{"formula": "ZrS2Br2", "sg": "P-1", "case": "sheet, 4 layers", "xc": "HSE06+D3(BJ)", "electron effective mass [electron masses]": 3.00}
{"formula": "MgBeSe₂", "sg": "Cm", "xc": "r2SCAN+D3(BJ)-ATM", "remark": "doubtful", "electron effective mass [electron masses]": 0.42}
{"formula": "Mo₃S₂Se₃Te", "sg": "Cm", "case": "two-dimensional (2D) nanosheet, 1-layer", "xc": "HISS", "electron effective mass [electron masses]": 0.43}
{"formula": "BaPbZr₂O₆", "sg": "Imm2", "xc": "DFT (r2SCAN)", "electron effective mass [electron masses]": 0.61}
{"formula": "HfSeH₂", "sg": "R3̄m", "case": "two-dimensional (2D) nanosheet, 3-layer slab", "xc": "r2SCAN+D3(BJ)", "electron effective mass [electron masses]": 0.65}
{"formula": "SnC₇", "sg": "P4̄3m", "xc": "hybrid DFT (HSE06)", "electron effective mass [electron masses]": 0.45}
{"formula": "K₂SCl₆", "sg": "C2/m", "xc": "DFT (r2SCAN)", "remark": "doubtful", "electron effective mass [electron masses]": 0.50}
{"formula": "ordered Ba₀.₅Sr₁.₅CuAsO", "sg": "Pm", "xc": "r2SCAN+rVV10", "electron effective mass [electron masses]": 0.88}
{"formula": "Ga₂BN₂As", "sg": "Imm2", "xc": "DFT (LDA)", "electron effective mass [electron masses]": 0.18}
{"formula": "Al3InBr12", "sg": "C2", "xc": "r2SCAN+D3(BJ)", "remark": "doubtful", "electron effective mass [electron masses]": 1.06}
{"formula": "AlOCl", "sg": "Pca21", "case": "sheet, 1 layer", "xc": "HSE12s", "electron effective mass [electron masses]": 0.50}
{"formula": "LaY₃Hf₃ZrO₁₄", "sg": "R3̄m", "xc": "DFT-PBEsol", "electron effective mass [electron masses]": 0.68}